Calculated properties

According to r²SCAN+rVV10, an isolated slab with 8 metal-atom layers built from bulk P21/c Hf0.5Zr0.5O2 in the (-101) orientation (Hf and Zr occupying alternate planes, O adatoms in a peroxide configuration, 1 per side per 35 Å² surface cell) (remark: not checked against measurements) has a surface stress along the 5.21 Å cell edge (tensile positive) of 0.18 N/m, a surface stress σ_s perpendicular to the 5.21 Å cell vector (negative if compressive) of 0.89 N/m and a shear surface stress along the 5.21 Å cell edge (absolute value) of 0.17 N/m.